Within SevenNet-l3i5 (machine-learned potential), ordered AlAs0.5Sb0.5 [Cm] is found to have a K0 of 56 GPa.